First-principles data

WSCl4 [P-1] | r2SCAN+rVV10 | density: 3.88 g cm⁻³ | ΔE vs. competing phases: 1 meV per atom | cohesive energy E$_c$: 3.81 eV/atom; vs experiment: density 3.76 g/cm³ (single crystal, X-ray density, X-ray diffraction)
Tl$_2$ZrSnS$_4$ [C2/c, no. 15] | r2SCAN, averaged at 300 K | avg. m$_h$*: 0.85 m₀
wollastonite (calcium metasilicate) [P-1, no. 2] | r2SCAN, of the electrons alone, at long wavelengths | refractive index: 1.645 | birefringence Δn: 0.015; vs experiment: refractive index 1.632 (wollastonite, at 589 nm, single listed value), size of the birefringence 0.014 (wollastonite, at 589 nm, gamma minus alpha)
MgTiO(PO$_4$)F [P2$_1$2$_1$2$_1$, no. 19] | PBEsol, of the electrons alone, at long wavelengths | refractive index: 1.976 | birefringence Δn: 0.180